Simulation summary

a dielectric-dependent hybrid + spin-orbit coupling run on La0.5Bi0.5Al0.25Sc0.75O3/KTaO3 on SrTiO3(001) finished: hole barrier from the first layer into the second = 1.21 eV, calculated first layer's gap = 3.63 eV, calculated second layer's gap = 3.85 eV
a dielectric-dependent hybrid + spin-orbit coupling run on β-Ga2O3/β-Al0.25Ga1.75O3 on β-Ga2O3(010) (remark: this method failed a lab check: barrier for holes) finished: hole barrier from the first layer into the second = -0.0219 eV
HSE06 + spin-orbit coupling run on Mg0.0625Zn0.9375Se/AlP heterojunction grown on GaAs0.4375P0.5625(110) finished: hole barrier from the first layer into the second = 0.0368 eV, calculated first layer's gap = 2.37 eV, calculated second layer's gap = 2.18 eV
HSE06 + spin-orbit coupling run on Ge/GaSb0.5As0.5 heterojunction grown on GaAs0.8125Sb0.1875(110) finished: hole barrier from the first layer into the second = 0.0821 eV, calculated first layer's gap = 0.429 eV, calculated second layer's gap = 0.843 eV
a dielectric-dependent hybrid + spin-orbit coupling run on PbGe0.75Hf0.25O3/NaSbO3 heterojunction grown on Ba0.5Sr0.5TiO3(001) finished: hole barrier from the first layer into the second = 1.40 eV, calculated first layer's gap = 3.01 eV, calculated second layer's gap = 2.95 eV
a dielectric-dependent hybrid + spin-orbit coupling run on β-Ga1.5Al0.5O3/β-AlGaO3 heterojunction grown on β-Ga1.5Al0.5O3(001) (remark: this method failed a lab check: barrier for holes) finished: hole barrier from the first layer into the second = 0.131 eV
a dielectric-dependent hybrid + spin-orbit coupling run on β-Al0.5In0.25Ga1.25O3/β-Al1.5In0.25Ga0.25O3 heterojunction grown on β-Al0.5Ga1.5O3(−201) (remark: this method failed a lab check: barrier for holes) finished: hole barrier from the first layer into the second = 0.344 eV
HSE06 + spin-orbit coupling run on Ga0.875In0.125N/Ga0.625In0.375N heterojunction grown on Ga0.625In0.375N(0001) (remark: this method failed a lab check: barrier for holes) finished: hole barrier from the first layer into the second = -0.103 eV
HSE06 + spin-orbit coupling run on Ge/Al0.4375Ga0.5625As0.5P0.5 heterojunction grown on GaAs(110) finished: hole barrier from the first layer into the second = 1.03 eV, calculated first layer's gap = 0.711 eV, calculated second layer's gap = 1.98 eV
a dielectric-dependent hybrid + spin-orbit coupling run on CaSnO3/AgNbO3 heterojunction grown on KTaO3(001) finished: hole barrier from the first layer into the second = -1.50 eV, calculated first layer's gap = 4.83 eV, calculated second layer's gap = 2.24 eV
a dielectric-dependent hybrid + spin-orbit coupling run on β-Al0.5Ga1.5O3/β-Al1.25Ga0.75O3 on β-Ga2O3(010) (remark: this method failed a lab check: barrier for holes) finished: hole barrier from the first layer into the second = 0.132 eV
a dielectric-dependent hybrid + spin-orbit coupling run on NaSb0.75Ta0.25O3/PbTiO3 heterojunction grown on SrHf0.25Ti0.75O3(001) finished: hole barrier from the first layer into the second = -1.71 eV, calculated first layer's gap = 3.98 eV, calculated second layer's gap = 2.44 eV
a dielectric-dependent hybrid + spin-orbit coupling run on PbTiO3/CaSn0.5Hf0.5O3 heterojunction grown on NdScO3(001) finished: hole barrier from the first layer into the second = 1.76 eV, calculated first layer's gap = 2.33 eV, calculated second layer's gap = 6.69 eV
a dielectric-dependent hybrid + spin-orbit coupling run on AgNbO3/NaSbO3 heterojunction grown on NdGaO3(001) finished: hole barrier from the first layer into the second = 1.82 eV, calculated first layer's gap = 2.06 eV, calculated second layer's gap = 3.60 eV
HSE06 + spin-orbit coupling run on In0.3125Ga0.6875As0.3125Sb0.6875/In0.125Al0.875Sb on GaSb(001) finished: hole barrier from the first layer into the second = 0.221 eV, calculated second layer's gap = 1.35 eV
a dielectric-dependent hybrid + spin-orbit coupling run on Sr0.5Pb0.5Ti0.25Ge0.75O3/SrHf0.25Ti0.75O3 on SrHf0.25Ti0.75O3(001) finished: hole barrier from the first layer into the second = 0.620 eV, calculated first layer's gap = 3.15 eV, calculated second layer's gap = 3.69 eV
HSE06 + spin-orbit coupling run on Zn0.75Cd0.25O/ZnO heterojunction grown on ZnO(0001) (remark: this method failed a lab check: barrier for holes) finished: hole barrier from the first layer into the second = 0.0608 eV
HSE06 + spin-orbit coupling run on In0.625Ga0.375As0.5625P0.4375/In0.3125Al0.6875As0.875P0.125 heterojunction grown on InP(001) finished: hole barrier from the first layer into the second = 0.177 eV, calculated first layer's gap = 0.915 eV
HSE06 + spin-orbit coupling run on Zn0.875Mg0.125O/ZnO heterojunction grown on Cd0.25Zn0.75O(0001) (remark: this method failed a lab check: barrier for holes) finished: hole barrier from the first layer into the second = -0.0972 eV
a dielectric-dependent hybrid + spin-orbit coupling run on Y0.5Bi0.5ScO3/Sr0.5Pb0.5Hf0.5Ti0.5O3 on SrTiO3(001) finished: hole barrier from the first layer into the second = 0.270 eV, calculated first layer's gap = 4.16 eV, calculated second layer's gap = 3.35 eV
HSE06 + spin-orbit coupling run on AlAs0.625P0.375/Zn0.4375Cd0.5625S on Ge(110) finished: hole barrier from the first layer into the second = 1.01 eV, calculated first layer's gap = 1.99 eV, calculated second layer's gap = 2.50 eV
HSE06 + spin-orbit coupling run on GaAs/ZnTe0.5625S0.4375 heterojunction grown on GaAs(110) finished: hole barrier from the first layer into the second = 0.322 eV, calculated first layer's gap = 1.30 eV, calculated second layer's gap = 2.04 eV
a dielectric-dependent hybrid + spin-orbit coupling run on KTa0.25Nb0.75O3/SrTiO3 on SrTiO3(001) finished: hole barrier from the first layer into the second = -0.305 eV, calculated first layer's gap = 3.12 eV, calculated second layer's gap = 3.45 eV
HSE06 + spin-orbit coupling run on Ga0.5625In0.4375P/ZnTe0.75S0.25 heterojunction grown on GaAs0.75Sb0.25(110) finished: hole barrier from the first layer into the second = -0.272 eV, calculated first layer's gap = 1.56 eV, calculated second layer's gap = 1.88 eV
a dielectric-dependent hybrid + spin-orbit coupling run on PbTiO3/SrSn0.75Hf0.25O3 heterojunction grown on GdScO3(001) finished: hole barrier from the first layer into the second = 1.79 eV, calculated first layer's gap = 2.42 eV, calculated second layer's gap = 5.60 eV
HSE06 + spin-orbit coupling run on Ga0.8125Al0.1875N/Ga0.25Al0.75N heterojunction grown on In0.0625Ga0.9375N(0001) (remark: this method failed a lab check: barrier for holes) finished: hole barrier from the first layer into the second = 0.258 eV
HSE06 + spin-orbit coupling run on In0.125Al0.5625Ga0.3125N/Ga0.4375Al0.5625N heterojunction grown on GaN(0001) (remark: this method failed a lab check: barrier for holes) finished: hole barrier from the first layer into the second = 0.0296 eV
HSE06 + spin-orbit coupling run on Ge/GaAs0.5Sb0.5 on In0.1875Al0.25Ga0.5625As(110) finished: hole barrier from the first layer into the second = 0.0795 eV, calculated first layer's gap = 0.433 eV, calculated second layer's gap = 0.841 eV
a dielectric-dependent hybrid + spin-orbit coupling run on β-Ga1.75In0.25O3/β-Ga0.5Al1.5O3 heterojunction grown on β-Al1.25In0.25Ga0.5O3(010) (remark: this method failed a lab check: barrier for holes) finished: hole barrier from the first layer into the second = 0.137 eV
HSE06 + spin-orbit coupling run on Ge/Zn0.5Hg0.5S heterojunction grown on Ge(110) finished: hole barrier from the first layer into the second = 1.49 eV, calculated first layer's gap = 0.716 eV, calculated second layer's gap = 1.57 eV
a dielectric-dependent hybrid + spin-orbit coupling run on K0.5Na0.5Ta0.5Sb0.5O3/PbTiO3 on KNb0.5Sb0.5O3(001) finished: hole barrier from the first layer into the second = -1.58 eV, calculated first layer's gap = 5.19 eV, calculated second layer's gap = 2.38 eV
HSE06 + spin-orbit coupling run on Sn0.125Ge0.875/Ge0.59375Si0.40625 heterojunction grown on Si0.5Ge0.5(001) finished: hole barrier from the first layer into the second = 0.681 eV, calculated second layer's gap = 0.955 eV